{"formula": "AsGa", "case": "vacancy–Si complex (V(Ga)–Si(Ga)), charge -2, Cs symmetry, local vibrational mode: the 2nd highest of 3", "xc": "RPBE at r2SCAN's lattice", "harmonic vibrational frequency (64-site supercell, single k-point) [cm^-1]": 358}
{"formula": "gaseous W(OMe)", "case": "name: methoxotungsten", "xc": "r2SCAN-D4//ωB97X-D3(BJ)", "remark": "not checked against measurements; a ground state's spin is unsure; this method's vertical and adiabatic electronic energies are in an impossible order, so at least one is poor", "electron affinity (adiabatic) [eV]": 0.89}
{"formula": "TS2 of H2O2-mediated oxidation of the Ge-Si bond in the Ge(OH)F2-SiH3 cluster (SiGe model) in aqueous solution", "case": "3 further explicit waters, etchant at 1 mol/L, multistep oxidation; at this point: H transfer", "xc": "B3LYP-D4/C-PCM", "Ge-Si bond distance (bond to the leaving group) [Å]": 5.379, "magnitude of the imaginary frequency ν‡ [cm^-1]": 588}
{"formula": "In migration in bulk Rh", "xc": "RPBE", "remark": "the same calculation in r2SCAN missed its lab check", "activation energy for diffusion (including any defect formation energy) [eV]": 3.17}
{"formula": "gaseous B(NCO)3", "case": "name: tris(isocyanato)borane", "xc": "binary-encounter-Bethe (BEB) theory on G0W0 levels//ωB97X-D3(BJ)", "remark": "not checked against measurements", "k_ion (Maxwellian electrons, k_BT = 2 eV) [m³/s]": 1.3e-16, "k_ion (Maxwellian electrons, k_BT = 3 eV) [m³/s]": 1.5e-15, "k_ion (Maxwellian electrons, k_BT = 5 eV) [m³/s]": 1.2e-14, "k_ion (Maxwellian electrons, k_BT = 10 eV) [m³/s]": 7.8e-14}
{"formula": "sapphire (Al2O3)", "case": "Si–Mg complex (Si(Al)–Mg(Al)), charge -1, spin 1/2, about C1 symmetry, nucleus: O with 1 Si at 1.73 Å and 3 Al at 1.89 to 2.09 Å, 1.73 Å from the atom with the most spin", "xc": "r2SCAN on HSE06 geometries", "remark": "this charge is never the stable one; the sign means little, as η is near 1", "e²qQ/h for ¹⁷O [MHz]": -2.81}
{"formula": "reaction of the F⁻ anion with Hf(OH)3–OHf(OH)3 (model compound for HfO2) that cleaves the Hf–O linkage in water", "case": "2 further explicit waters, etchant at 1 mol/L, an alternative to the lowest path found, a path on which the metal first binds the new group", "xc": "ωB97M-V/C-PCM//B3LYP-D4", "remark": "this method missed its lab check; the metal has fewer neighbors than in many solids, so may react far more easily than its film; the metal may hold too few waters; ωB97M-V's barriers on metals are below measured ones; forms with a further bridge, which can be much lower, were left out", "overall free-energy barrier ΔG‡ (25 °C, largest climb from the reactants or any earlier minimum) [kJ/mol]": 64.3}
{"formula": "Ti3SiC2", "sg": "P63/mmc", "case": "Ga migration by the vacancy mechanism, on Si's site, paired with a vacancy of Si", "xc": "RPBE on r2SCAN geometries", "remark": "the same calculation in r2SCAN missed its lab check", "diffusion activation energy at constant vacancy concentration [eV]": 0.87}